- PbMn2O4 (Ama2): r2SCAN formation enthalpy -1.79 eV/atom
- K$_2$AuSb (Cmcm, no. 63): HSEsol formation enthalpy -0.54 eV/atom
- CsCdI3 (P-1): HSE06 formation enthalpy -1.14 eV/atom
- Zn$_4$Sn$_3$ON$_6$ (I$\bar{4}$m2, no. 119): r2SCAN formation enthalpy -0.30 eV/atom
- FePO$_4$ (P6$_3$, no. 173): r²SCAN+U formation enthalpy -2.16 eV/atom [measured: FePO4 (phase not stated): formation enthalpy -299.6 kcal/mol (298 K)]
- Ba$_5$Sb$_3$H (P6$_3$/mcm, no. 193): PBE formation enthalpy -1.00 eV/atom
- Cr$_3$O$_4$ (I4$_1$/amd, no. 141): r2SCAN formation enthalpy -2.22 eV/atom [measured: Cr3O4 (phase not stated): formation enthalpy -1417.5 kJ/mol, or -2.0987 eV/atom (298 K)]
- KFeCr$_2$Te$_3$ (P2$_1$/m, no. 11): PBE formation enthalpy -0.34 eV/atom